Simulation summary

According to r2SCAN+SOC, V_Pt^{0} (site 5 of 7) in Pt-Al compound Pt11Al5 (P2/m) (32-atom supercell) has a DOS near EF (about ±0.4 eV) of 0.353 states/eV per atom. At the r²SCAN level, V_Br^{0} (4-fold site) in rubidium silver bromide RbAgBr3 (I4/m) (30-atom supercell) shows a DOS near EF (about ±0.4 eV) of 0.290 states/eV per atom. According to HSE06, LaY5Bi6 (C2/m) has a DOS near EF (about ±0.4 eV) of 0.105 states/eV per atom. According to LDA, S_Ni^{0} in spinel Co2NiS4 (28-atom supercell) has a DOS near EF (about ±0.4 eV) of 0.605 states/eV per atom. According to PBEsol, Sn_Sb (next to 3 Pt) in barium platinum copper antimonide Ba2PtCuSb2 (P-6m2) (1-in-8 replacement) has a DOS near EF (about ±0.4 eV) of 0.420 states/eV per atom. According to PBEsol, W_Nb in Cr3Si-type RhNb3 (with 16.7% tungsten) has a DOS near EF (about ±0.4 eV) of 0.974 states/eV per atom. At the MS-B86bl level, the Ca-Ag compound CaAg (Pm-3m) shows a DOS near EF (about ±0.4 eV) of 0.651 states/eV per atom. According to rev-vdW-DF2, Y2RuNi3P4 (P-4m2) has a DOS near EF (about ±0.4 eV) of 0.450 states/eV per atom. At the PBEsol level, V_Zr^{0} (site 2 of 2) in Zr2Hf4C3N3 (Pmm2) (24-atom supercell) shows a DOS near EF (about ±0.4 eV) of 0.140 states/eV per atom. At the r2SCAN+SOC level, MgHf2Zr (P4mm) shows a DOS near EF (about ±0.4 eV) of 0.876 states/eV per atom. At the HSE06 level, the Zr-V-Ni compound ZrVNi (Amm2) shows a DOS near EF (about ±0.4 eV) of 0.791 states/eV per atom. At the SCAN level, Si substituting for As (next to 1 Ga and 3 In) in In2Ga2BAs5 (R3m) (20% Si) shows a DOS near EF (about ±0.4 eV) of 0.151 states/eV per atom.